HSE06+D3(BJ) run on HfZrSn2Se4Te4 in C2/m, no. 12 finished: formation energy = -0.73 eV/atom
r2SCAN+SOC run on intermetallic CsCdBi in P4/nmm, no. 129 (remark: doubtful: it includes the strain energy of another functional's geometry) finished: formation energy = -0.44 eV/atom